DFT results

r2SCAN+rVV10 run on potassium lithium tantalum sulfide KLi2TaS4 (#40) finished: E_f = -1.36 eV atom⁻¹
DFT-r2SCAN run on ZrReOs (Cmcm) finished: E_f = -0.44 eV atom⁻¹
DFT-r2SCAN run on protactinium manganese silicide PaMnSi2 (#63) finished: E_f = -0.53 eV atom⁻¹
DFT-r2SCAN run on YbAgSb (P63mc) finished: E_f = -0.77 eV atom⁻¹
DFT-r2SCAN run on manganese nickel arsenide MnNiAs (#62) finished: E_f = -0.40 eV atom⁻¹
DFT-r2SCAN run on SrUV2O6 (Pmn21) finished: E_f = -3.07 eV atom⁻¹
DFT-PBEsol run on barium lutetium oxide Ba3Lu2O6 (#167) finished: E_f = -3.08 eV atom⁻¹
DFT-r2SCAN run on Tl3TaSe6 (P1) finished: E_f = -0.52 eV atom⁻¹
DFT-r2SCAN run on Li8Sr2Ga9 intermetallic (#160) finished: E_f = -0.34 eV atom⁻¹
DFT-PBE run on Na2Nb3B12 (C2/m) finished: E_f = -0.37 eV atom⁻¹
DFT-r2SCAN run on iron rhodium oxide FeRhO4 (#65) finished: E_f = -1.15 eV atom⁻¹
DFT-PBE run on KPO3 (potassium metaphosphate) (#36) finished: E_f = -2.25 eV atom⁻¹; vs experiment: KPO3 (monoclinic, P21/c): formation enthalpy -1246 kJ/mol